First-principles data

4H-SiC in P63mc, Ga on Si's site next to interstitial O, 4H polytype, charge 0, spin 1/2, on the quasi-cubic site of Si, about Cs symmetry, nucleus: C with 3 Si at 1.86 to 1.88 Å and 1 Ga at 1.96 Å, 3.11 Å from the atom with the most spin by r²SCAN on HSE06 geometries (remark: in a test radical the isotropic part was over 25% off the all-electron value) → isotropic ¹³C hyperfine coupling a 31.4 MHz, axial ¹³C hyperfine coupling b (A∥ = a + 2b) 5.13 MHz
C in Fd-3m, Ge-vacancy pair (Ge<sub>C</sub>–V<sub>C</sub>), charge +1, spin 1/2, about C2h symmetry, nucleus: C with 3 C at 1.51 to 1.52 Å and 1 Ge at 2.04 Å, 2.76 Å from the atom with the most spin, mean of 4 alike by PBEsol on HSE06 geometries → isotropic ¹³C hyperfine coupling a 17.8 MHz, axial ¹³C hyperfine coupling b (A∥ = a + 2b) 7.17 MHz, net spin on the atom (in its Voronoi cell) 0.060 electrons